Computed values

[transition-state theory on r²SCAN+rVV10] Mo(110) (clean surface), reaction [CHO2]* + MoCl5 → Cl* + [CHO2]MoCl4* at a full inhibitor layer of HCOOH (bound by HCOOH → CHO2* + ½ H2; 7.2 per nm²), surface cell area 1.54 nm², p = 10 Pa (remark: not checked against measurements; each molecule is taken to wait as the bound ion; from a constrained structure, not a true saddle; the constraint may raise the top; with estimated vibrations): base-10 logarithm of the reverse rate coefficient in s⁻¹ at 400 °C = 10.4
[TASK on r²SCAN geometries] ZnO (hexagonal, P63mc) with 2.78% Sn occupancy on the Zn site (1.2×10²¹ cm⁻³), neutral dopants in a periodic supercell, undoped r2SCAN lattice parameters, without SOC (remark: not checked against measurements; the conduction band edge is ill-defined): shift with doping of the lowest-lying state of the split conduction band minimum (CBM) = -0.684 eV, unfolding weight of the lowest-energy CBM sublevel = 68 %, ΔE of the second-lowest split CBM level (doped minus undoped) = 0.927 eV, spectral weight carried by the second-lowest level arising from the conduction-band-edge splitting = 31 %
[r²SCAN+rVV10] one Ca atom on suspended graphene containing a single C vacancy, at the saddle point for penetration through the sheet: magnitude of z relative to the sheet midplane = 0.18 angstrom, Bader partial charge of calcium = 1.33 e, Hirshfeld magnetic moment of Ca = 0.01 Bohr magnetons, net spin magnetization = 0 Bohr magnetons, shortest calcium–carbon distance = 2.01 angstrom, ΔE_def(sheet) = 4.72 eV
[r²SCAN] InGaZnO4 in the amorphous state, O atom (bonded to 3 In and 1 Zn; 3.19 Å from the defect) at interstitial H (charge -1; as a hydroxyl; nearest metals Zn at 2.4 Å, Zn at 2.4 Å, Zn at 2.4 Å, Zn at 2.9 Å and Zn at 3.0 Å) (remark: not checked against measurements; a learned potential made the glass; metals trap two of the electrons, and in HSE06 such forms are almost never as stable as charge +1; includes a lasting rearrangement of the glass; without the cell's charged background, about 0.2 eV higher per unit of positive charge; with the core hole its sign may differ): initial-state O 1s core-level binding energy shift relative to the O average in the defect-free film = -0.03 eV, initial-state ΔBE(O 1s) vs. the same atom without the defect = 0.14 eV
[rev-vdW-DF2] SiH3SiH2(ads) on Si-terminated t-MoSi2(112) (O precoverage = 7.3 nm⁻²), surface cell area 1.24 nm² (remark: the surface itself rearranges; the layer rearranges into a lower form than its reference; the layer has a lower arrangement that the search missed; may include a further rebuilding of the surface): shortest Si-Si bond length at the adsorbate/surface interface = 2.37 angstrom, longest Si-H bond length in the adsorbate = 1.51 angstrom, d(Si–Si) in the adsorbate = 2.35 angstrom
[r²SCAN+rVV10 on r²SCAN geometries] single Al impurity in carbon-doped silicon oxide (SiCOH) with 25% CH2 bridging, charge state q = +1, electron chemical potential at midgap, average over the cells' most stable sites (remark: not checked against measurements; the glass is a bond-switching model): solution energy with respect to elemental bulk Al = 0.81 eV, insertion energy relative to an isolated Al atom = -2.92 eV
[harmonic transition-state theory on rev-vdW-DF2] surface reaction RuH(PF2)(PF3)2_ads → RuH(PF3)2_ads + PF2_ads over Ru(0001) (remark: this method missed its lab check on barriers; a bond is so stretched that an adsorbate may be little more than its pieces; a ligand is bound by another atom than usual; the saddle has no imaginary mode on a rigid slab; an earlier saddle may be higher): log10 of the reverse reaction rate per site in s⁻¹ at unit coverages and 300 °C = 8.9
[r²SCAN] 3C-CSi, Ta-on-C substitution, relaxed off-site Ta configuration, +1 charge state: Ta displacement from the ideal lattice site = 0.96 angstrom
[r²SCAN ΔSCF] amorphous GaZnO_x (Ga/Zn = 1/5), Ga atom (with a share of the trapped electrons; neighbours O at 1.82, 1.89 and 2.00 Å; nearest metal Zn at 2.39 Å; 3.39 Å from the defect) at interstitial H (charge -1; as a hydroxyl; nearest metals Ga at 2.4 Å, Zn at 2.5 Å, Zn at 2.5 Å, Zn at 2.6 Å and Zn at 3.0 Å) (remark: not checked against measurements; a learned potential made the glass; it may ionize in a larger cell; metals trap two of the electrons, and in HSE06 such forms are almost never as stable as charge +1; includes a lasting rearrangement of the glass; without the cell's charged background, about 0.2 eV higher per unit of positive charge): Ga 2p BE shift vs. mean Ga BE of the defect-free film = -0.61 eV
[scalar-relativistic r²SCAN] palladium–rhenium neutral-atom pair in isolation, lowest-energy state found, zero impact parameter, as a function of c.m. collision energy (remark: not checked against measurements): minimum approach distance at an energy of 300 eV = 0.957 angstrom, minimum approach distance at an energy of 1000 eV = 0.729 angstrom, minimum approach distance at an energy of 3000 eV = 0.536 angstrom
[B2GP-PLYP-D3(BJ)//ωB97X-D3(BJ)] gas-phase ion-pair formation e⁻ + SeH(iPr) → Se(iPr)⁺ + H⁻ + e⁻ (remark: not checked against measurements): Eth (thermochemical, 0 K) = 11.11 eV
[r²SCAN+rVV10] amorphous SiO2 containing one OH for every six silicon atoms (simulated as Si36O75H6), reaction Si-OH + NH3 → Si-NH2 + H2O of one molecule with one Si-OH bond, scissile bond 1.61 Å, one site picked for a low-lying TS, Si reaction center bound to 4 O, departing O bound to 1 H and 1 Si at 125° from the scissile bond (remark: this method missed its lab check on reaction energies; the glass is a bond-switching model): final-state energy relative to the free reactant molecule and pristine glass (by-product in the gas phase, negative if exoergic) = 0.58 eV
[optB88-vdW//rev-vdW-DF2] CH2CH* dissociation to CH2* + CH* on Mo3Si(110)-Si (remark: the same calculation in rev-vdW-DF2 missed its lab check): barrier height from the adsorbed reactant to the transition state = 1.24 eV
[PBEsol] 4-formula-unit SrTiO3 perovskite supercell with 1 Zn substituted for Ti and 2 La for Sr, most stable configuration found, fully relaxed, P1 symmetry, pseudocubic a ≤ b ≤ c (remark: not checked against measurements; the cell is polar, so this may be a frozen ferroelectric's response; omits the quantum motion that keeps real SrTiO3 non-polar; includes local shifts around the defects): ionic polarisation using formal charges = 14.0 μC/cm2
[r²SCAN+rVV10] one W adatom on freestanding intact graphene with the in-plane lattice expanded by 2% biaxially, where the atom settles on the sheet: Bader partial charge of tungsten = 0.40 e, Hirshfeld magnetic moment of W = 4.98 Bohr magnetons, net spin magnetization = 6 Bohr magnetons, shortest tungsten–carbon distance = 2.38 angstrom
[BEEF-vdW on rev-vdW-DF2 geometries] (111)-oriented silicon passivated with one hydrogen atom on each topmost atom, ordered monolayer of the alkyne C12H5F17 (Si-H* + R-C≡CH → Si-CH=CHR*, R = 1H,1H,2H,2H-perfluorodecyl), coverage 3.13 molecules nm⁻², 2 per surface cell (remark: not checked against measurements): grafting energy per molecule from the vapour onto the ungrafted surface (favourable when negative) = -2.82 eV